Simulation summary

DFT (LDA) gives a two-dimensional (2D) nanosheet of Ge2PBr in #31 (layer count 1) an ionization potential of 5.50 eV. MS2 predicts that a (110) slab of gallium nitride (GaN) (thickness ~11 Å, In replacing the outermost Ga atoms) has an ionization potential of 4.77 eV. DFT (r2SCAN) gives a (11-20) slab of ordered Sn0.25Si0.75 in #156 (H-passivated thin film, t = 6.0 Å) an ionization potential of 5.26 eV. PBE+D3(BJ) predicts that a two-dimensional (2D) nanosheet of InSbSeTe2 in #160 (layer count 1) (remark: doubtful) has an ionization potential of 4.78 eV. DFT-PBE predicts that a (11-20) slab of GaInPSb in #160 (slab thickness = 8.6 Å) has an ionization potential of 4.80 eV. BLYP gives a (0001) slab of AlGaO3 in #148 (slab thickness = 17.7 Å) an ionization potential of 6.46 eV. DFT (LDA) predicts that a two-dimensional (2D) nanosheet of WSSe in #160 (layer count 1) (remark: doubtful) has an ionization potential of 5.74 eV. DFT (r2SCAN) predicts that a (001) slab of bismuth phosphate (BiPO4) in #63 (slab thickness = 7.2 Å) has an ionization potential of 7.44 eV.